DFT results

With r2SCANh, we obtain for Cd$_{16}$Ge$_{16}$AsN$_{31}$ (P1, No. 1) a calculated band gap of 1.5 eV. With hybrid DFT (HSE06), we obtain for Li$_{2}$In$_{2}$GeSe$_{6}$ (Cc, No. 9) a calculated band gap of 2.1 eV. In experiments on it, the band gap is 2.3 eV. Calculations on TlHgInTe4 (I-4) with hybrid DFT (HSE06) yield a calculated band gap of 0.7 eV. Calculations on FeCoSi2 (P21/m) with DFT (r2SCAN) yield a calculated band gap of 0.0 eV. Calculations on MgAl$_{2}$SnP$_{4}$ (I-4, No. 82) with hybrid DFT (HSE06) yield a calculated band gap of 2.2 eV. Calculations on Mo$_{4}$ZnSnB$_{4}$ (I-42m, No. 121) with DFT (r2SCAN) yield a calculated band gap of 0.0 eV. Calculations on KAlSiO4 (I-4) with hybrid DFT (HSE06) yield a calculated band gap of 6.5 eV. Calculations on MoTeSe (P321) with hybrid DFT (HSE06) yield a calculated band gap of 1.2 eV. With hybrid DFT (HSE06), we obtain for TaW$_{2}$MoTcO$_{15}$ (R3c, No. 161) a calculated band gap of 2.4 eV. With hybrid DFT (HSE06), we obtain for Gd$_{2}$GaAlO$_{6}$ (P2$_{1}$/c, No. 14) a calculated band gap of 6.8 eV. With hybrid DFT (HSE06), we obtain for CaMg3Te4 (R-3m) a calculated band gap of 2.2 eV. Calculations on Sr3Sc4O9 (R3) with hybrid DFT (HSE06) yield a calculated band gap of 5.1 eV. Calculations on Li$_{2}$Mg$_{2}$SbAs (I-42d, No. 122) with HSE06 with spin-orbit coupling yield a calculated band gap of 1.6 eV. With DD-RSH-CAM with spin-orbit coupling, we obtain for ScSeCl (Pmmn) a calculated band gap of 2.9 eV. With hybrid DFT (HSE06), we obtain for Na$_{2}$CaMo$_{6}$Se$_{8}$ (P1, No. 1) a calculated band gap of 1.8 eV. Calculations on Sr3MgCdSb2Te2 (P3m1) with G0W0 with spin-orbit coupling yield a calculated band gap of 1.7 eV.